Computed values

1. monoclinic O3Sc2 in C2/m: DFT (r2SCAN) lowest optical-branch frequency at the BZ center (negative for an imaginary mode) 104.4 cm^-1, mean high-frequency relative permittivity 4.278, polarization-averaged long-wavelength refractive index 2.068 [experiment: O3Sc2 (Ia-3): electronic permittivity 4 (from n squared), refractive index 1.88 (at 550 nm)]
2. hexagonal Cu2Ta in P6/mmm: EAM (force field) lowest optical-branch frequency at the BZ center (negative for an imaginary mode) -27.84 cm^-1
3. InAlPSb in P-4m2: DFT (LDA) lowest optical-branch frequency at the BZ center (negative for an imaginary mode) 46.05 cm^-1
4. orthorhombic BaCuS3Y in Cmcm: DFT (r2SCAN) lowest optical-branch frequency at the BZ center (negative for an imaginary mode) 62.40 cm^-1, mean high-frequency relative permittivity 6.028, polarization-averaged long-wavelength refractive index 2.455